Simulation summary

K₆NbSbSe₈ (No. 146) / PBE (remark: doubtful: it includes the strain energy of another functional's geometry) / ΔHf -0.99 eV per atom
InAlPAs (Pmm2), Se substituting for P, 1 in 8 / PBE (remark: doubtful: it includes the strain energy of another functional's geometry) / substitution energy 0.56 eV